DFT results

[r2SCAN+rVV10] amorphous Si0.66B0.19Ge0.15O1.905 (remark: a learned potential made the glass; the cells have voids): optical relative permittivity ε_opt = 2.15, static dielectric constant κ = 3.85
[r2SCAN+rVV10] amorphous In0.34Sn0.34Zn0.32O1.51 (remark: a learned potential made the glass): optical relative permittivity ε_opt = 4.41, static dielectric constant κ = 16.9
[r2SCAN+rVV10] amorphous Zn0.77Ge0.13W0.1O1.33 (remark: a learned potential made the glass): optical relative permittivity ε_opt = 3.91, static dielectric constant κ = 13.8
[r2SCAN+rVV10] amorphous In0.64Ga0.36O1.5 (remark: a learned potential made the glass): optical relative permittivity ε_opt = 4.23, static dielectric constant κ = 16.0
[r2SCAN+rVV10] amorphous Si0.39Ca0.37B0.24O1.51 (remark: a learned potential made the glass): optical relative permittivity ε_opt = 2.60, static dielectric constant κ = 7.96
[r2SCAN+rVV10] amorphous SiBOxNy (Si:B = 73:27, O:N = 27:73) (remark: a learned potential made the glass): optical relative permittivity ε_opt = 3.46, static dielectric constant κ = 6.64
[r2SCAN+rVV10] amorphous SiAlOxNy (Si:Al = 80:20, O:N = 20:80) (remark: a learned potential made the glass): optical relative permittivity ε_opt = 3.79, static dielectric constant κ = 8.22
[r2SCAN+rVV10] amorphous Pb0.48Te0.52O1.52 (remark: a learned potential made the glass): optical relative permittivity ε_opt = 4.51, static dielectric constant κ = 21.2